Computed values

- the reaction tmm* → CH2C(CH)CH2* + H* on Al-terminated NiAl(100), tmm: trimethylenemethane: harmonic transition-state theory on r2SCAN+rVV10//rev-vdW-DF2 (remark: the same calculation in rev-vdW-DF2 missed its lab check on barriers) log10 of the forward rate constant in s⁻¹ (200 °C) -2.2, log10 of the forward rate constant in s⁻¹ (300 °C) 0.5, log10 of the forward rate constant in s⁻¹ (400 °C) 2.4, log10 of the backward rate constant in s⁻¹ (300 °C, per site at unit coverages) -2.1
- amorphous SiO2 with 4.1 OH per nm², band of the bend of CH bonded to two C and Hf (the 6th highest in wavenumber of 6 such; 3 modes per cell) at the reacting site after the step O-H* + (O)2Hf(C5H5)(NMe2)* → (O)3Hf(C5H5)* + HNMe2 (earlier: HfCp(NMe2)3 binds at O-H and loses NMe2 as HNMe2, then the grafted group loses NMe2 as HNMe2 to another O-H), 1.5 nm² cell: DFT (PBEsol) (remark: not checked against measurements; one small patch, and a learned potential made the glass; the product may have lower forms; rough, from few k-points) infrared intensity (per cell, summed over both in-plane directions) 7.8 km/mol